At the PBE0-D3(BJ)//ωB97X-D3(BJ) level, the gas-phase ion-pair formation e⁻ + Pt(NH2)(acac) → Pt(acac)⁺ + NH2⁻ + e⁻ (acac: acetylacetonato) (remark: not checked against measurements) shows a thermochemical threshold energy at 0 K of 10.00 eV.
At the PBE0-D3(BJ)//ωB97X-D3(BJ) level, the gas-phase dissociative electron attachment e⁻ + AsMe2(NEtMe) → AsMe2⁻ + NEtMe (remark: not checked against measurements) shows a thermochemical threshold energy at 0 K of 1.70 eV.
According to r2SCAN-D4//ωB97X-D3(BJ), the gas-phase ion-pair formation e⁻ + Se(NEt2)(OH) → Se(NEt2)⁺ + OH⁻ + e⁻ (remark: not checked against measurements) has a thermochemical threshold energy at 0 K of 8.31 eV.
At the CCSD(T)//ωB97X-D3(BJ) level, the gas-phase dissociative electron attachment e⁻ + ScCl2(NEt2) → ScCl2 + NEt2⁻ (remark: not checked against measurements) shows a thermochemical threshold energy at 0 K of 3.66 eV.
According to PBE0-D3(BJ)//ωB97X-D3(BJ), the gas-phase channel e⁻ + ScCl3·C5H5N → ScCl2·C5H5N + Cl⁺ + 2 e⁻ (py: pyridine) (remark: not checked against measurements) has a thermochemical threshold energy at 0 K of 18.18 eV.
At the B2GP-PLYP-D3(BJ)//ωB97X-D3(BJ) level, the gas-phase dissociative ionization e⁻ + Co(vtms)(CO)(NO) → Co(CO)(NO) + SiMe3(vinyl)⁺ + 2 e⁻ (vtms: vinyltrimethylsilane) (remark: not checked against measurements) shows a thermochemical threshold energy at 0 K of 10.65 eV.
According to r2SCAN-D4//ωB97X-D3(BJ), the gas-phase dissociative ionization e⁻ + MnCp(C2Me2)(CO) → MnCp(C2Me2) + CO⁺ + 2 e⁻ (C2Me2: 2-butyne) (remark: not checked against measurements; a ground state's spin is unsure) has a thermochemical threshold energy at 0 K of 14.86 eV.
At the ωB97M-V//ωB97X-D3(BJ) level, the gas-phase dissociative ionization e⁻ + HfBr(NMe2) → HfBr + NMe2⁺ (rearranged) + 2 e⁻ (remark: not checked against measurements; the spin-orbit correction may lower a closed shell slightly too much) shows a thermochemical threshold energy at 0 K of 9.82 eV.
According to PBE0-D3(BJ)//ωB97X-D3(BJ), the gas-phase dissociative electron attachment e⁻ + Sc(vinyl)3 → Sc(vinyl)2⁻ (rearranged) + C2H3 (remark: not checked against measurements) has a thermochemical threshold energy at 0 K of 2.95 eV.
According to B2GP-PLYP-D3(BJ)//ωB97X-D3(BJ), the gas-phase ion-pair formation e⁻ + Hf(NiPr2)(OMe)3 → Hf(OMe)3⁻ + NiPr2⁺ (rearranged) + e⁻ (remark: not checked against measurements) has a thermochemical threshold energy at 0 K of 8.30 eV.
According to CCSD(T)//ωB97X-D3(BJ), the gas-phase dissociative ionization e⁻ + SiCl3(NHtBu) → SiCl2(NHtBu)⁺ + Cl + 2 e⁻ (remark: not checked against measurements) has a thermochemical threshold energy at 0 K of 11.38 eV.
At the CCSD(T)//ωB97X-D3(BJ) level, the gas-phase dissociative electron attachment e⁻ + MoCl2(PMe3) → MoCl2⁻ + PMe3 (remark: not checked against measurements) shows a thermochemical threshold energy at 0 K of -0.64 eV.
At the CCSD(T)//ωB97X-D3(BJ) level, the gas-phase dissociative ionization e⁻ + Ru(allyl)Cl(CO) → Ru(allyl)(CO)⁺ + Cl + 2 e⁻ (remark: not checked against measurements; some of this molecule's thresholds have a large triples correction) shows a thermochemical threshold energy at 0 K of 11.03 eV.
At the B2GP-PLYP-D3(BJ)//ωB97X-D3(BJ) level, the gas-phase dissociative ionization e⁻ + Si(NMe2)3(NEtMe) → Si(NMe2)2(NEtMe) + NMe2⁺ (rearranged) + 2 e⁻ (remark: not checked against measurements) shows a thermochemical threshold energy at 0 K of 9.95 eV.
At the B2GP-PLYP-D3(BJ)//ωB97X-D3(BJ) level, the gas-phase dissociative ionization e⁻ + CrO2(NMe2)2 → CrO2(NMe2) + NMe2⁺ (rearranged) + 2 e⁻ (remark: not checked against measurements; the double hybrid and the other functionals disagree; spin-contaminated) shows a thermochemical threshold energy at 0 K of 10.15 eV.
According to r2SCAN-D4//ωB97X-D3(BJ), the gas-phase ion-pair formation e⁻ + AsCl2(SMe) → AsCl2⁻ + SMe⁺ (rearranged) + e⁻ (remark: not checked against measurements; a ground state's spin is unsure) has a thermochemical threshold energy at 0 K of 8.79 eV.
According to r2SCAN-D4//ωB97X-D3(BJ), the gas-phase dissociative electron attachment e⁻ + SeH(hmds) → Se(hmds) + H⁻ (hmds: bis(trimethylsilyl)amido) (remark: not checked against measurements) has a thermochemical threshold energy at 0 K of 2.05 eV.
At the CCSD(T)//ωB97X-D3(BJ) level, the gas-phase dissociative ionization e⁻ + Sb(OEt)3 → Sb(OEt)2⁺ + OEt + 2 e⁻ (remark: not checked against measurements; a structure keeps a stray imaginary mode) shows a thermochemical threshold energy at 0 K of 10.17 eV.
According to ωB97M-V//ωB97X-D3(BJ), the gas-phase dissociative ionization e⁻ + TiPh(OMe)3 → Ti(OMe)3⁺ + Ph + 2 e⁻ (remark: not checked against measurements) has a thermochemical threshold energy at 0 K of 9.54 eV.
At the ωB97M-V//ωB97X-D3(BJ) level, the gas-phase dissociative ionization e⁻ + Co(CO)2(NO)(SMe2) → Co(CO)2(SMe2)⁺ + NO + 2 e⁻ (remark: not checked against measurements; spin-contaminated) shows a thermochemical threshold energy at 0 K of 7.55 eV.
According to CCSD(T)//ωB97X-D3(BJ), the gas-phase ion-pair formation e⁻ + InMe2(dmp) → InMe2⁻ + dmp⁺ (rearranged) + e⁻ (dmp: 3-dimethylaminopropyl) (remark: not checked against measurements) has a thermochemical threshold energy at 0 K of 6.97 eV.
According to r2SCAN-D4//ωB97X-D3(BJ), the gas-phase dissociative electron attachment e⁻ + MnCp(CO)2(N2) → MnCp(CO)(N2)⁻ + CO (remark: not checked against measurements; the double hybrid and the other functionals disagree) has a thermochemical threshold energy at 0 K of 0.89 eV.
According to ωB97M-V//ωB97X-D3(BJ), the gas-phase dissociative ionization e⁻ + AsH(NEtMe)2 → AsH(NEtMe)⁺ + NEtMe + 2 e⁻ (remark: not checked against measurements) has a thermochemical threshold energy at 0 K of 8.92 eV.
At the B2GP-PLYP-D3(BJ)//ωB97X-D3(BJ) level, the gas-phase dissociative ionization e⁻ + Pt(MeCp)Me2(NH2) → PtMe2(NH2) + MeCp⁺ + 2 e⁻ (remark: not checked against measurements; a ground state's spin is unsure) shows a thermochemical threshold energy at 0 K of 10.69 eV.